Simulation summary

Formula  System  Method  Remark  Result
Pca2₁ ZrO₂ with 6.25% Gd on cation sites, compensated by vacancies on 1.56% of O sites  (001) epitaxial film, -3% biaxial strain, alloy modeled by one Zr₃₀Gd₂O₆₃ SQS, polarization reversal of 32 formula units along the lowest path found without constraints  HSE06 on r2SCAN+rVV10 geometries  not checked against measurements; the path passes a structure below both polar states  switching barrier Eb 20.7 meV per formula unit
polar orthorhombic (Pca21) ZrO2 with In on 3.12% of the cation sites and Ta on 3.12% of the cation sites  stress-free, one quasi-random Zr30InTaO64 cell, uniform polarization reversal through the tetragonal structure  HSE06 on r2SCAN+rVV10 geometries  not checked against measurements  switching barrier Eb 40.5 meV per formula unit
Pca2₁ Hf₀.₅Zr₀.₅O₂ with 6.25% Sc on cation sites, compensated by vacancies on 1.56% of O sites  (111) thin film, in-plane biaxial strain -1%, one Hf₁₅Zr₁₅Sc₂O₆₃ quasirandom supercell, homogeneous ferroelectric switching with the path passing through the tetragonal polymorph  HSE06 on r2SCAN+rVV10 geometries  not checked against measurements  switching barrier Eb 41.4 meV per formula unit
polar orthorhombic (Pca21) ZrO2 with La on 6.25% of the cation sites and compensating vacancies on 1.56% of the O sites, with the dopants filling adjacent cation planes in turn, normal to the polar phase's b axis  stress-free, Zr30La2O63 cell, uniform polarization reversal with the polar and spacer layers swapping roles  PBEsol  not checked against measurements  switching barrier Eb 39.2 meV per formula unit; E_reversed − E_initial (dopants fixed in place) 15.0 meV per formula unit; ½ΔP on switching, c-axis component 46.4 μC cm⁻²
wz-AlN:Ca,Si with 16.7% Ca and 16.7% Si as percentages of all cation sites  zero pressure, single Al₃₂Ca₈Si₈N₄₈ SQS realization, lowest switching path found with all atoms free to move independently, 48 f.u.  LDA  not checked against measurements  switching barrier Eb 65.8 meV per formula unit
polar orthorhombic Hf₀.₅Zr₀.₅O₂ with both Si substitution (6.25% of cation sites) and uncompensated O-site vacancies (3.12% of O sites)  zero stress, single Hf₁₅Zr₁₅Si₂O₆₂ SQS cell, homogeneous polarization switching with polar and spacer layers interchanged  HSE06 on r2SCAN+rVV10 geometries  not checked against measurements; the polar phase is strongly distorted  switching barrier Eb 37.0 meV per formula unit
ZrO₂ in the polar orthorhombic Pca2_1 structure with La replacing 6.25% and Ge replacing 3.12% of the cations, charge-balanced by vacancies on 1.56% of the O sites  zero stress, single Zr₂₉La₂GeO₆₃ SQS cell, homogeneous polarization switching with polar and spacer layers interchanged  r2SCAN+rVV10  not checked against measurements; includes an atom's hop to another site  switching barrier Eb 26.2 meV per formula unit; E_reversed − E_initial (dopants fixed in place) 20.3 meV per formula unit; ½ΔP on switching, c-axis component 41.3 μC cm⁻²
polar orthorhombic (Pca21) HfO2 with Ce on 6.25% of the cation sites, with the dopants filling adjacent cation planes in turn, normal to the polar phase's b axis  stress-free, Hf30Ce2O64 cell, uniform polarization reversal through the tetragonal structure  r²SCAN  not checked against measurements  switching barrier Eb 73.9 meV per formula unit; E_reversed − E_initial (dopants fixed in place) -0.1 meV per formula unit; ½ΔP on switching, c-axis component 49.9 μC cm⁻²
wurtzite GaN with Y on 8.33% of the cation sites  (0001) film at -3% biaxial strain, one quasi-random Ga44Y4N48 cell, uniform polarization reversal through the layered hexagonal structure  PBEsol  not checked against measurements  switching barrier Eb 584.0 meV per formula unit; E_reversed − E_initial (dopants fixed in place) 0.2 meV per formula unit
wurtzite AlN with Ca on 8.33% of the cation sites and Ti on 8.33% of the cation sites  stress-free, one quasi-random Al40Ca4Ti4N48 cell, lowest unconstrained path found for polarization reversal in 48 formula units  HSE06 on r2SCAN+rVV10 geometries  not checked against measurements  switching barrier Eb 76.9 meV per formula unit
Pca2₁ ZrO₂ with 6.25% Y on cation sites, compensated by vacancies on 1.56% of O sites  (001) epitaxial film, +2% biaxial strain, alloy modeled by one Zr₃₀Y₂O₆₃ SQS, polarization reversal of 32 formula units along the lowest path found without constraints  r2SCAN+rVV10  not checked against measurements; the path passes a structure below both polar states  switching barrier Eb 10.9 meV per formula unit
polar orthorhombic (Pca21) Hf0.5Zr0.5O2 with Y on 6.25% of the cation sites and compensating vacancies on 1.56% of the O sites  stress-free, one quasi-random Hf15Zr15Y2O63 cell, uniform polarization reversal with oxygen crossing the cation planes, through Pbcm  r2SCAN+rVV10  not checked against measurements  switching barrier Eb 146.7 meV per formula unit; E_reversed − E_initial (dopants fixed in place) 3.6 meV per formula unit; ½ΔP on switching, c-axis component 66.4 μC cm⁻²
polar orthorhombic HfO₂ (space group Pca2₁)  (101) film, biaxial strain ε = -2%, uniform switching, spacer layer becoming polar and polar layer becoming spacer  HSE06 on r2SCAN+rVV10 geometries  not checked against measurements; may be too low, as this method's own top may lie elsewhere  switching barrier Eb 20.2 meV per formula unit
wurtzite-type AlN with erbium substituted on 25% of the cation sites  0 GPa, one Al₃₆Er₁₂N₄₈ quasirandom supercell, spatially uniform +P to −P switching through P6_3/mmc  HSE06 on r2SCAN+rVV10 geometries  not checked against measurements  switching barrier Eb 225.4 meV per formula unit
ZrO₂ in the polar orthorhombic Pca2_1 structure with Al replacing 12.5% and Ti replacing 6.25% of the cations, charge-balanced by vacancies on 3.12% of the O sites  zero stress, single Zr₂₆Al₄Ti₂O₆₂ SQS cell, homogeneous polarization switching with polar and spacer layers interchanged  r²SCAN  not checked against measurements  switching barrier Eb 21.5 meV per formula unit; E_reversed − E_initial (dopants fixed in place) 4.0 meV per formula unit; ½ΔP on switching, c-axis component 37.3 μC cm⁻²
Pca2₁ HfO₂ with 6.25% Fe on cation sites, compensated by vacancies on 1.56% of O sites  stress-free, single Hf₃₀Fe₂O₆₃ special quasirandom structure, collective polarization reversal through the Pbcm intermediate with oxygen crossing the cation planes  LDA  not checked against measurements  switching barrier Eb 147.1 meV per formula unit; E_reversed − E_initial (dopants fixed in place) 3.2 meV per formula unit; ½ΔP on switching, c-axis component 67.6 μC cm⁻²
ZrO₂ in the polar orthorhombic Pca2_1 structure with Ga replacing 3.12% and Sc replacing 3.12% of the cations, charge-balanced by vacancies on 1.56% of the O sites  zero pressure, single Zr₃₀GaScO₆₃ SQS realization, lowest switching path found with all atoms free to move independently, 32 f.u.  r²SCAN  not checked against measurements  switching barrier Eb 28.6 meV per formula unit
Pca2₁ Hf₀.₅Zr₀.₅O₂ with 6.25% Al on cation sites, compensated by vacancies on 1.56% of O sites  zero pressure, single Hf₁₅Zr₁₅Al₂O₆₃ SQS realization, lowest switching path found with all atoms free to move independently, 32 f.u.  PBEsol  not checked against measurements  switching barrier Eb 30.3 meV per formula unit
wurtzite Ga0.75Sc0.25N with B on 12.5% of the cation sites  stress-free, one quasi-random Ga30Sc12B6N48 cell, uniform polarization reversal through the layered hexagonal structure  PBEsol  not checked against measurements  switching barrier Eb 232.1 meV per formula unit; E_reversed − E_initial (dopants fixed in place) -7.4 meV per formula unit
Pca2₁ ZrO₂ with 3.12% Sr on cation sites, compensated by vacancies on 1.56% of O sites  stress-free, single Zr₃₁SrO₆₃ special quasirandom structure, collective polarization reversal through the Pbcm intermediate with oxygen crossing the cation planes  r²SCAN  not checked against measurements  switching barrier Eb 139.6 meV per formula unit; E_reversed − E_initial (dopants fixed in place) -0.1 meV per formula unit; ½ΔP on switching, c-axis component 65.9 μC cm⁻²
wz-AlN:Mg,Si with 4.17% Mg and 4.17% Si as percentages of all cation sites  zero pressure, single Al₄₄Mg₂Si₂N₄₈ SQS realization, lowest switching path found with all atoms free to move independently, 48 f.u.  r2SCAN+rVV10  not checked against measurements  switching barrier Eb 91.5 meV per formula unit
HfO₂ in the polar orthorhombic Pca2_1 structure with Al replacing 12.5% and Ti replacing 6.25% of the cations, charge-balanced by vacancies on 3.12% of the O sites  zero stress, single Hf₂₆Al₄Ti₂O₆₂ SQS cell, homogeneous polarization switching with polar and spacer layers interchanged  r2SCAN+rVV10  not checked against measurements; the polar phase is strongly distorted  switching barrier Eb 40.4 meV per formula unit; E_reversed − E_initial (dopants fixed in place) 9.7 meV per formula unit; ½ΔP on switching, c-axis component 41.7 μC cm⁻²
polar orthorhombic (Pca21) HfO2 with Y on 6.25% of the cation sites and F on 3.12% of the anion sites  stress-free, one quasi-random Hf30Y2O62F2 cell, uniform polarization reversal with the polar and spacer layers swapping roles  HSE06 on r2SCAN+rVV10 geometries  not checked against measurements; may be too low, as this method's own top may lie elsewhere; another path to the same state is lower  switching barrier Eb 60.7 meV per formula unit
wurtzite-type Ga₀.₇₅Sc₀.₂₅N with aluminum substituted on 16.7% of the cation sites  0 GPa, one Ga₂₈Sc₁₂Al₈N₄₈ quasirandom supercell, spatially uniform +P to −P switching through P6_3/mmc  HSE06 on r2SCAN+rVV10 geometries  not checked against measurements  switching barrier Eb 243.5 meV per formula unit